r²SCAN predicts that a Zn atom (bonded to 4 O; 3.70 Å from the defect) at interstitial H (charge -1; as a hydroxyl; nearest metals In at 2.6 Å, Zn at 2.6 Å, Ga at 3.0 Å, Ga at 3.0 Å and Ga at 3.1 Å) in low-density amorphous structure of InGaZnO4 at 5.24 grams per cubic centimetre (remark: such values missed their lab check; a learned potential made the glass; metals trap two of the electrons, and in HSE06 such forms are almost never as stable as charge +1) has a quadrupole coupling C_Q of ⁶⁷Zn of 25.3 MHz and a field-gradient asymmetry η of 0.30.